Within PBEsol, the point defect Cd_Mg in Ba₂MgAu₃Zn₄ [#115] (1 in 4) is found to have a substitutional energy of -0.05 eV.
Li₂PbMnCl₆ [#148] was studied in HISS, where its bulk modulus K equals 30 GPa.
Within PBEsol, the point defect In_Zn in Zn₃Al₂Se₆ [#146] (8.33% In) (remark: doubtful: the moment doesn't fit the electron count, so bands are partly filled on this k-mesh) is found to have a M_tot per cell of 0.509 μB and a max. atomic spin moment ms of 0.106 μB.
A (110)-oriented surface of Fe₃Co₂ [#123] (4.0 Å film) was studied in HSE06 (remark: doubtful), where its spin polarisation near the Fermi level equals -9.91 %.
The (110) surface of NbRhAl2 [P4/mmm] (8.3 Å film) was studied in r2SCAN, where its surface energy per unit area equals 2.05 J/m^2.
Within r2SCAN, CsCo₂P₂ [#139] is found to have a mean atomic volume of 19.7 Å3/atom.
Within HSE06, Br substituting for Cl in LiH3N3C3O3Cl [R3m] (1 in 4) is found to have an a-axis length of 7.742 Å, a c-axis length of 10.21 Å, a doped-site bond distance d_avg, averaged over the 3 nearest neighbours of 2.190 Å and a volumetric strain based on volume per atom of 2.466 %.
TaNbPd₆ [#187] was studied in HSE06, where its theoretical electronic band gap equals 0.00 eV.
The neutral point defect Oᵢ in Ir₂HgO₆ [#162] (27-atom cell, from the pure elements) was studied in PBEsol (remark: doubtful), where its E_form equals 1.25 eV.
The point defect Fe_Ta (site 2 of 2) in SrTa₄O₁₁ [#182] (1 in 8) was studied in r2SCAN0, where its theoretical largest gap near EF equals 1.864 eV, its theoretical electronic gap between occupied and empty levels equals 1.864 eV, its M_tot per cell equals 3 μB and its max. atomic spin moment ms equals 3.222 μB.
The point defect Cl_Se (site 5 of 5) in ZrSSe [#156] (1 in 15) was studied in r2SCAN (remark: doubtful: it includes the strain energy of another functional's geometry), where its substitutional energy equals -0.58 eV.
A (001)-oriented surface of CsAuSe₂S [#15] (10.6 Å film) was studied in PBEsol, where its theoretical electronic band gap equals 1.52 eV.
The neutral point defect Vac_Sn (next to 6 Ca and 3 Sr) in SrCaSn [#157] (27-atom cell) was studied in r2SCAN, where its theoretical electronic gap between occupied and empty levels equals 0.000 eV.
A (0001)-oriented surface of Ag₂Cu₅ [#166] (14.8 Å film) was studied in vdW-DF-cx (remark: doubtful: it includes the strain energy of another functional's geometry), where its surface energy per unit area equals 1.24 J/m^2.
The neutral point defect Ta_Co (next to 8 Co, 1 Nb and 3 W) in TaNbW₂Co₁₂ [#156] (48-atom cell, from the pure elements) was studied in PBEsol (remark: doubtful: the cells may be in different spin or electronic states, so their differences needn't come from the stated change), where its E_form equals 1.41 eV.
Within HSE06, PdPtSn [#189] (remark: doubtful) is found to have a density of electronic states g(E) within roughly 0.4 eV on either side of the Fermi level of 0.218 states/eV per atom.
Within MACE-MPA-0 (machine-learned potential), Ti₈Co₃Ni [#12] is found to have a polycrystalline transverse sound velocity of 2.863 km s⁻¹ and a θD^el of 393.5 K.
W₂BC₂ [#44] was studied in PET-MAD-S 1.6 (machine-learned potential), where its G_VRH equals 135.3 GPa, its polycrystalline Young's modulus (Hill) equals 358.2 GPa, its max. Γ phonon freq. (computed cell) equals 874.7 cm-1, its ν_VRH equals 0.324, its longitudinal sound velocity vl (polycrystalline) equals 5.999 km s⁻¹ and its polycrystalline transverse sound velocity equals 3.063 km s⁻¹.
B substituting for Sn in alpha-SnO [P4/nmm] (1 in 16) was studied in PBEsol (remark: doubtful: it includes the strain energy of another functional's geometry), where its substitutional energy equals -0.09 eV.
Within r2SCAN, Mg substituting for In in Pd3In [Pmmn] (1 in 8) is found to have a substitutional energy of 0.10 eV.
Within PBEsol, the neutral point defect Vac_S (next to 4 Cd and 2 Mg) in Mg₂Cd₂S₃Te [#65] (32-atom cell) (remark: doubtful: the average over energy may be far from the value at the Fermi level itself, and can even change the other way) is found to have a density of electronic states g(E) within roughly 0.4 eV on either side of the Fermi level of 0.061 states/eV per atom.
Within r2SCAN, the point defect C_N in TaMoN [#8] (1 in 12) is found to have a density of electronic states g(E) within roughly 0.4 eV on either side of the Fermi level of 0.551 states/eV per atom.
Within LDA, Hf₂ZrNbN₄ [#187] is found to have a density of electronic states g(E) within roughly 0.4 eV on either side of the Fermi level of 0.347 states/eV per atom.
Within PBEsol, Fe₂Pd₄Ni₅ [#12] is found to have a mean atomic volume of 12.2 Å3/atom.